{"formula": "tetragonal Cu₂ZnHfSe₄", "sg": "I4̄", "xc": "HSE06", "calculated bandgap [eV]": 2.10}
{"formula": "monoclinic InGaNAs", "sg": "Pm", "xc": "PBEsol", "bulk elastic modulus [GPa]": 85}
{"formula": "monoclinic IrRhPt₁₀", "sg": "C2/m", "case": "biaxially strained by +1.5% in the (001) plane", "xc": "HSE12", "calculated bandgap [eV]": 0.00}
{"formula": "TaPd2Cu", "sg": "I4/mmm", "xc": "PET-OMat-S (machine-learned potential)", "lowest optical-branch frequency at the BZ center (negative for an imaginary mode) [cm-1]": 136.6}
{"formula": "anti-NiAs-type niobium nitride", "case": "uniaxial [0001] strain of +0.8%", "xc": "r2SCAN", "room-temperature resistivity [micro-ohm cm]": 19.2, "experiment": "unstrained NbN (phase not stated): resistivity 78 μΩ cm"}
{"formula": "vacancy-ordered double perovskite rubidium hexachloroplumbate", "sg": "Fm3̄m", "case": "keeping the Rb₂PoCl₆ lattice", "xc": "HSE06", "calculated minimum direct energy gap [eV]": 2.464}
{"formula": "trigonal SrNiSeO₆", "sg": "P312", "xc": "r2SCAN", "volume [Å^3/atom]": 12.3}
{"formula": "rhombohedral InGa₂BSb₄", "sg": "R3m", "xc": "r²SCAN+rVV10", "remark": "doubtful: it includes the strain energy of another functional's geometry", "formation energy per atom [eV per atom]": 0.09}
{"formula": "orthorhombic SrYAgSSe₂", "sg": "Cmcm", "case": "keeping the BaYAgSSe₂ lattice", "xc": "PBEsol", "calculated bandgap [eV]": 1.40}
{"formula": "Cd5BeS4Se2", "sg": "Pmm2", "xc": "SevenNet-0 (machine-learned potential)", "GH [GPa]": 15.52, "E_Hill [GPa]": 42.34, "Poisson's ratio (Hill)": 0.364, "longitudinal sound velocity vl (polycrystalline) [km s⁻¹]": 3.913, "vt (polycrystal) [km s⁻¹]": 1.811, "Debye temperature from elastic constants [K]": 207.5}
{"formula": "monoclinic MgTa₂O₆ (magnesium tantalate)", "sg": "C2/m", "xc": "N12", "remark": "doubtful", "hole effective mass (harmonic mean over directions) [mₑ]": 2.987}
{"formula": "tetragonal Sb₄AlP₄As", "sg": "I4̄m2", "xc": "PBEsol", "formation energy per atom [eV per atom]": 0.22}
{"formula": "monoclinic Cs₅K₃S₂Se₂", "sg": "Cm", "case": "uniaxial [100] strain of +1.2%", "xc": "PET-OMat-S (machine-learned potential)", "volume [Å^3/atom]": 44.8}
{"formula": "monoclinic SnCl₂ (stannous chloride)", "sg": "C2/m", "case": "biaxially strained by -1.2% in the (100) plane", "xc": "rVV10", "remark": "without LO-TO splitting", "top zone-centre optical mode [cm-1]": 226}
{"formula": "hexagonal TiC (titanium carbide)", "sg": "P6̄m2", "xc": "HSE06", "formation energy per atom [eV per atom]": -0.25, "experiment": "TiC (Fm-3m): formation enthalpy -184.6 kJ/mol"}
{"formula": "Hf2Ti2CN2", "sg": "Imm2", "xc": "r2SCAN", "room-temperature resistivity [micro-ohm cm]": 46.6}